DFT results

Ag5 Au1 (space group Pm, no. 6) | EAM (force field) | volume per atom: 17 Å³/atom
Se6 Ti1 Zr2 (space group P-31m, no. 162) | HSE06+D3 | volume per atom: 25 Å³/atom
Hg1 Mn1 Te2 (space group R-3m, no. 166) | PBEsol | volume per atom: 25 Å³/atom
Cu2 Ni1 Ti1 (space group P4/nmm, no. 129) | PET-OMat-S (machine-learned potential) | volume per atom: 13 Å³/atom
Mn2Co4ZnIn (space group P4/mmm) | LDA | volume per atom: 11 Å³/atom
Ag3 Au3 Ga2 In1 Y3 (space group Imm2, no. 44) | SevenNet-l3i5 (machine-learned potential) | volume per atom: 21 Å³/atom
In2 Pt1 Sc1 (space group I4/mmm, no. 139) | r²SCAN | volume per atom: 20 Å³/atom
Al4 V5 (space group I4/mmm, no. 139) | PBEsol | volume per atom: 14 Å³/atom